the aqueous half-reaction [GeF2(OH)2(H2O)2] + 2 e⁻ ⇌ [GeOF2]²⁻ + 3 H2O | ωB97M-V/SMD//B3LYP-D4 with 12 explicit outer waters (remark: the method's mean absolute error on like measurements is 0.19 V) | standard reduction potential vs. SHE: -0.73 V
aqueous [CuF2(H2O)4]⁺/[CuF2(H2O)4] redox couple | PBE0-D3(BJ)/SMD//B3LYP-D4 with 12 explicit outer waters (remark: the method's mean absolute error on like measurements is 0.19 V; a species often fell apart among outer waters; a structure keeps a stray imaginary mode) | standard reduction potential vs. SHE: 2.44 V
aqueous redox couple [WO2F3(OH)]²⁻/[WO2F3(OH)]³⁻, written as [WO2F3(OH)]²⁻ + e⁻ ⇌ [WO2F3(OH)]³⁻ | r²SCAN-D4/SMD//B3LYP-D4 with no outer waters and a literature proton hydration energy (remark: the same calculation in ωB97M-V/SMD missed its lab check; the method's mean absolute error on like measurements is 0.26 V) | standard reduction potential vs. SHE: -2.44 V
the aqueous half-reaction [WOCl(OH)3(H2O)]⁻ + H⁺ + e⁻ ⇌ [WCl(OH)4(H2O)]⁻ | ωB97M-V/SMD//B3LYP-D4 with no outer waters (remark: this method missed its lab check; the method's mean absolute error on like measurements is 0.49 V) | standard reduction potential vs. SHE: -0.84 V
aqueous half-reaction [Ti(NH3)(H2O)6]⁴⁺ + e⁻ ⇌ [Ti(NH3)(H2O)5]³⁺ + H2O | ωB97M-V/C-PCM//B3LYP-D4 with no outer waters and a literature proton hydration energy (remark: the same calculation in ωB97M-V/SMD missed its lab check) | standard reduction potential vs. SHE: 3.19 V
[NiCl4(H2O)2]¹⁻/²⁻ couple in aqueous solution | PBE0-D3(BJ)/SMD//B3LYP-D4 with 12 explicit outer waters (remark: the method's mean absolute error on like measurements is 0.19 V; a species may have a lower form) | standard reduction potential vs. SHE: 2.21 V
the aqueous half-reaction [TiF(H2O)5]³⁺ + e⁻ ⇌ [TiF(H2O)5]²⁺ | ωB97M-V/SMD//B3LYP-D4 with 12 explicit outer waters (remark: the method's mean absolute error on like measurements is 0.19 V) | standard reduction potential vs. SHE: 0.95 V
the aqueous half-reaction [Te(OH)6] + 2 e⁻ ⇌ [TeO3]²⁻ + 3 H2O | ωB97M-V/SMD//B3LYP-D4 with no outer waters and a literature proton hydration energy (remark: this method missed its lab check; the method's mean absolute error on like measurements is 0.49 V) | standard reduction potential vs. SHE: 0.31 V
aqueous [NiF(H2O)5]²⁺/⁺ couple | LC-ωPBE-D3(BJ)/SMD//B3LYP-D4 with no outer waters and a literature proton hydration energy (remark: the same calculation in ωB97M-V/SMD missed its lab check; the method's mean absolute error on like measurements is 0.44 V) | standard reduction potential vs. SHE: 2.96 V
aqueous half-reaction [GeCl(OH)3] + 2 e⁻ ⇌ [GeOCl(OH)]²⁻ + H2O | PBE0-D3(BJ)/SMD//B3LYP-D4 with 12 explicit outer waters (remark: the method's mean absolute error on like measurements is 0.19 V) | standard reduction potential vs. SHE: -0.68 V
one-electron reduction of [TiCl(OH)3(H2O)2] to [TiCl(OH)2(H2O)3] in water with uptake of one H⁺ | LC-ωPBE-D3(BJ)/SMD//B3LYP-D4 with no outer waters (remark: the same calculation in ωB97M-V/SMD missed its lab check; the method's mean absolute error on like measurements is 0.44 V) | standard reduction potential vs. SHE: -0.02 V